Simulation summary

With r2SCAN meta-GGA, we obtain for Al<sub>5</sub>Cu (P4/mmm) a D<sub>calc</sub> of 3.663 g cm⁻³, an average distance from each atom to its closest neighbor of 2.693 Å, a lattice constant a of 2.796 Å, a lattice parameter c of 11.51 Å and an average distance from the Cu site to its 12 nearest neighbors of 2.659 Å. With DFT (PBEsol), we obtain for RbLi3I4 (Pm-3m) a D<sub>calc</sub> of 3.770 g cm⁻³, an average distance from each atom to its closest neighbor of 3.233 Å, a lattice constant a of 6.467 Å, an average distance d<sub>avg</sub> from Rb to the 6 nearest atoms of 3.233 Å and an average distance d<sub>avg</sub> from Li to the 6 nearest atoms of 3.233 Å. With DFT (PBEsol), we obtain for Mg<sub>2</sub>CaSbAs (P3m1) (superlattice, 3/3 stacking) a D<sub>calc</sub> of 3.736 g cm⁻³, an average distance from each atom to its closest neighbor of 2.816 Å, a lattice constant a of 4.492 Å, a lattice parameter c of 21.77 Å, an average distance d<sub>avg</sub> from Sb to the 7 nearest atoms of 2.975 Å and an average distance d<sub>avg</sub> from As to the 7 nearest atoms of 2.877 Å. With DFT (PBEsol), we obtain for zinc-blende AlAs (F-43m) (+1.6% uniaxial strain parallel to [001]) a D<sub>calc</sub> of 3.672 g cm⁻³, an average distance from each atom to its closest neighbor of 2.465 Å, a shortest As–X distance (X in the first shell) of 2.465 Å, a largest As–ligand distance in the first coordination shell of 2.465 Å and a mean strain normal to the load axis of -0.525 %. Measurements on unstrained AlAs (zincblende, F-43m) find a density of 3.76 g/cm³ (calculated from lattice parameter).